Crystal; Case; Functional; Spin population summed over all Au atoms [electrons]; Spin population summed over all Li atoms [electrons]; Spin population summed over all Si atoms [electrons]
diamond cubic silicon; complex formed by substitutional Au and the Li interstitial (Au(Si)–Li(i)), charge -1, spin 1/2, about C1 symmetry; r2SCAN on HSE06 geometries; 0.18; 0.01; 0.81